First-principles data

YAuO2 in P63/mmc, H substituting for O, under -1.5% of biaxial strain in the (0001) plane, 1 in 16 | DFT (PBE) (remark: doubtful) | net spin moment of the cell: 0.337 μB | largest spin moment on one atom: 0.031 μB
ThHf2O6 in P-31m, N substituting for O, 5.56% N | DFT (r2SCAN) | net spin moment of the cell: 1 μB | largest spin moment on one atom: 0.658 μB
trigonal ordered Ga0.5Al0.5P in P3m1, phosphorus-site tin (next to 3 Al and 1 Ga), 1 of 18 replaced | DFT (PBEsol) (remark: doubtful: the moment doesn't fit the electron count, so bands are partly filled on this k-mesh) | net spin moment of the cell: 0.760 μB | largest spin moment on one atom: 0.160 μB
cubic KAgGeF6 in F-43m, neutral potassium vacancy, 36 atoms/cell | MS2 | net spin moment of the cell: 1 μB | largest spin moment on one atom: 0.199 μB
tetragonal WO3 in P-421m, oxygen-site fluorine (next to 1 W), 1 of 24 replaced | DFT (r2SCAN) (remark: doubtful) | net spin moment of the cell: 0.333 μB | largest spin moment on one atom: 0.019 μB
monoclinic BaScO2I in C2/c, iodine-site tellurium, 1 of 6 replaced | DFT (r2SCAN) | net spin moment of the cell: 1 μB | largest spin moment on one atom: 0.613 μB
hexagonal YAgO2 in P63/mmc, oxygen-site chlorine, 1 of 16 replaced | PBEsol0 (remark: doubtful) | net spin moment of the cell: 0.500 μB | largest spin moment on one atom: 0.099 μB
orthorhombic BaSi6N8O in Imm2, neutral silicon vacancy (next to 3 N and 1 O), 32 atoms/cell | DFT (r2SCAN) | net spin moment of the cell: 3.999 μB
Mg7ZnS8 in Cmmm, neutral Mg vacancy (site 2 of 4), 32-atom cell | r2SCAN+rVV10 (remark: doubtful: the moment doesn't fit the electron count, so bands are partly filled on this k-mesh) | net spin moment of the cell: 1.574 μB | largest spin moment on one atom: 0.146 μB
In5P4Sb in I-4, neutral In vacancy (next to 4 P), 30-atom cell | PBE+D3(BJ) (remark: doubtful) | net spin moment of the cell: 0.002 μB | largest spin moment on one atom: 0.000 μB
monoclinic Li2MnFeV2O8 in C2/m, neutral oxygen vacancy (next to 1 Li, 1 Mn and 1 V), 42 atoms/cell | DFT (PBEsol) (remark: doubtful: the moment doesn't fit the electron count, so bands are partly filled on this k-mesh) | net spin moment of the cell: 26.68 μB | largest spin moment on one atom: 3.768 μB
1T-HfS2 in P-3m1, sulfur-site arsenic, -1% (0001) epitaxial strain, dopant fraction 1/18 | hybrid DFT (HSE06) (remark: doubtful) | net spin moment of the cell: 0.500 μB | largest spin moment on one atom: 0.136 μB
InAl4Sb5 in Cm, Ti substituting for Al (site 3 of 4), 1 in 12 | DFT (PBEsol) | net spin moment of the cell: 0.995 μB | largest spin moment on one atom: 0.794 μB
trigonal Hf2Si3C5 in P3m1, neutral silicon vacancy (site 3 of 3), 30 atoms/cell | DFT (r2SCAN) | net spin moment of the cell: 2 μB | largest spin moment on one atom: 0.394 μB
HfTiO4 in P-421m, neutral Hf vacancy, 24-atom cell | DFT (PBE) | net spin moment of the cell: 3.971 μB | largest spin moment on one atom: 0.736 μB
CdI2-type MgI2 in P-3m1, S substituting for I, 1 in 18 | LAK | net spin moment of the cell: 1 μB | largest spin moment on one atom: 0.465 μB